wurtzite MgS (P63mc), -0.8% biaxial strain in the (0001) plane
functional: PBEsol
frequency of the lowest Γ-point optical mode (negative values denote imaginary frequencies): 82.32 cm^-1
average high-frequency dielectric constant: 4.114
direction-averaged n(0): 2.028
n_e − n_o: 0.027
experiment: unstrained MgS (Fm-3m): refractive index = 2.271 (at 589 nm, 298 K); unstrained MgS (rock salt, Fm-3m): electronic permittivity = 5.1

ordered In1.5Al0.5O3 (R3)
functional: PBEsol
frequency of the lowest Γ-point optical mode (negative values denote imaginary frequencies): 132.2 cm^-1

TaNb3As2Bi2 (Pmm2)
functional: SevenNet-l3i5 (machine-learned potential)
remark: doubtful: it relaxed to a cell whose proportions differ from the given one's by over 8%
frequency of the lowest Γ-point optical mode (negative values denote imaginary frequencies): 29.50 cm^-1

Cu6GaPt (P4/mmm)
functional: PET-OMat-S (machine-learned potential)
frequency of the lowest Γ-point optical mode (negative values denote imaginary frequencies): 96.69 cm^-1

BaHgSe2 (R-3m)
functional: SevenNet-l3i5 (machine-learned potential)
frequency of the lowest Γ-point optical mode (negative values denote imaginary frequencies): 44.08 cm^-1

MgH4ZnO4 (P2/m), -2.4% biaxial strain in the (100) plane
functional: PBE+D3(BJ)
frequency of the lowest Γ-point optical mode (negative values denote imaginary frequencies): 114.7 cm^-1
average high-frequency dielectric constant: 2.992
direction-averaged n(0): 1.730

F6GeKNa (F-43m), biaxial ε_∥ = -1.5%, (001) plane
functional: PBEsol
frequency of the lowest Γ-point optical mode (negative values denote imaginary frequencies): -36.77 cm^-1

ordered Si0.5Ge0.5 (P-3m1), biaxial ε_∥ = +3%, (0001) plane
functional: PET-OMAD-S (machine-learned potential)
frequency of the lowest Γ-point optical mode (negative values denote imaginary frequencies): 47.33 cm^-1

AuCuPdSn (P3m1)
functional: PET-OMat-S (machine-learned potential)
frequency of the lowest Γ-point optical mode (negative values denote imaginary frequencies): 85.06 cm^-1

CdO4Sc2 (Fd-3m)
functional: MACE-MPA-0+D3(BJ) (machine-learned potential)
frequency of the lowest Γ-point optical mode (negative values denote imaginary frequencies): 117.9 cm^-1

YAl3N4 (P3m1)
functional: PBEsol
frequency of the lowest Γ-point optical mode (negative values denote imaginary frequencies): 76.07 cm^-1
average high-frequency dielectric constant: 5.758
direction-averaged n(0): 2.400
n_e − n_o: -0.105

HfS4Sn (P-3m1)
functional: r2SCAN+rVV10
frequency of the lowest Γ-point optical mode (negative values denote imaginary frequencies): 24.43 cm^-1

HfO6Sr2Ti (Amm2)
functional: PBEsol
frequency of the lowest Γ-point optical mode (negative values denote imaginary frequencies): 72.87 cm^-1

hexagonal tungsten disilicide, -3.6% equibiaxial strain in (0001), other strain components zero
functional: PBE
frequency of the lowest Γ-point optical mode (negative values denote imaginary frequencies): 158.7 cm^-1

CuRuTaTi (P4mm)
functional: PBEsol
frequency of the lowest Γ-point optical mode (negative values denote imaginary frequencies): 112.5 cm^-1

ordered InSb0.75P0.25 (P-43m)
functional: LDA
frequency of the lowest Γ-point optical mode (negative values denote imaginary frequencies): 42.08 cm^-1

CoNi3W8 (Pm-3m)
functional: SevenNet-0 (machine-learned potential)
frequency of the lowest Γ-point optical mode (negative values denote imaginary frequencies): -60.71 cm^-1

half-Heusler titanium nickel tin (F-43m), biaxial ε_∥ = +0.75%, (001) plane
functional: PBE
frequency of the lowest Γ-point optical mode (negative values denote imaginary frequencies): 208.8 cm^-1

CoCu2Ti (Pmmm)
functional: PBEsol
frequency of the lowest Γ-point optical mode (negative values denote imaginary frequencies): 98.82 cm^-1

Cd2HgSe6Zn3 (P3m1)
functional: Stillinger-Weber (force field)
frequency of the lowest Γ-point optical mode (negative values denote imaginary frequencies): 29.42 cm^-1

CdNbSb2 (P3m1)
functional: MACE-MPA-0 (machine-learned potential)
frequency of the lowest Γ-point optical mode (negative values denote imaginary frequencies): 25.24 cm^-1

Al2NiTi (P3m1)
functional: PBE
frequency of the lowest Γ-point optical mode (negative values denote imaginary frequencies): 95.22 cm^-1

ordered ZnSe0.5Te0.5 (R3m), biaxial ε_∥ = +0.5%, (0001) plane
functional: PBEsol
frequency of the lowest Γ-point optical mode (negative values denote imaginary frequencies): 44.72 cm^-1

S4TaTi (Cmmm)
functional: PBEsol
frequency of the lowest Γ-point optical mode (negative values denote imaginary frequencies): 48.76 cm^-1